First-principles data

| crystal | space group | theory | result |
|---|---|---|---|
| La2Au2Al3 | C2/m | r²SCAN | ρ × λ (worst axis) 22.6 ×10⁻¹⁶ Ω m² |
| CoGa | P2_1 | r²SCAN | ρ × λ (worst axis) 53.5 ×10⁻¹⁶ Ω m² |
| Zr10RhSnSb4 | I422 | r²SCAN | ρ × λ (worst axis) 44.4 ×10⁻¹⁶ Ω m² |
| Mg3NiCu2 | Cmmm | r²SCAN | ρ × λ (worst axis) 9.28 ×10⁻¹⁶ Ω m² |
| Y2RuPdC | P4/mmm | r²SCAN | ρ × λ (worst axis) 16.6 ×10⁻¹⁶ Ω m² |
| SbAs2Se6 | C2/c | r2SCAN+rVV10 | ρ × λ (worst axis) 91.1 ×10⁻¹⁶ Ω m² |
| Ag5Al3 | Pmm2 | r²SCAN | ρ × λ (worst axis) 12.0 ×10⁻¹⁶ Ω m² |
| Y6GaSi2 | Immm | r²SCAN | ρ × λ (worst axis) 79.9 ×10⁻¹⁶ Ω m² |
| SrLaAg10 | Pmmm | r²SCAN | ρ × λ (worst axis) 24.4 ×10⁻¹⁶ Ω m² |
| Sc3GaO | C2/m | r²SCAN | ρ × λ (worst axis) 38.9 ×10⁻¹⁶ Ω m² |
| Ti2WCo | P4/mmm | r²SCAN | ρ × λ (worst axis) 20.5 ×10⁻¹⁶ Ω m² |
| Li2MnPuSe4 | P2/m | r²SCAN | ρ × λ (worst axis) 128 ×10⁻¹⁶ Ω m²; transport spin polarisation 100 % |
| MgMn2Au4Al | P4/mmm | r²SCAN | ρ × λ (worst axis) 25.1 ×10⁻¹⁶ Ω m² |
| Sc3Pt2AuIn3 | P-62m | r²SCAN | ρ × λ (worst axis) 40.2 ×10⁻¹⁶ Ω m² |
| Zr3PtC | Cmcm | r²SCAN | ρ × λ (worst axis) 36.6 ×10⁻¹⁶ Ω m² |
| V8Mo4Cr | C2/m | r²SCAN | ρ × λ (worst axis) 9.86 ×10⁻¹⁶ Ω m² |